DFT results

Co8OsO4(SO4)7 [Pm, no. 6] by Slack's formula on r2SCAN+U's elastic constants → lattice thermal conductivity at 300 K by Slack's formula 1.9 W/(m K)
Li3Hf9Ni3Pd5PtAl3Sn6 [Cm, no. 8] by Slack's formula on r2SCAN's elastic constants → lattice thermal conductivity at 300 K by Slack's formula 4.9 W/(m K)